1. trigonal ZrSSe in P3m1, two-dimensional crystal, 1 layer: GLLB-SC calculated smallest direct gap 2.192 eV
2. Si2CN4 in Aea2, neutral N vacancy (3-fold site), 28-atom cell: DFT-PBE net spin moment of the cell 1 μB, largest spin moment on one atom 0.166 μB
3. monoclinic ZrSnS2Se2 in Pm, two-dimensional crystal, 1 layer: DFT-PBE calculated band gap 0.00 eV
4. orthorhombic W2HfTiO8 (tungsten hafnium titanium oxide) in Cmm2: DFT (LDA) (remark: doubtful: it includes the strain energy of another functional's geometry) energy of formation -2.88 eV/atom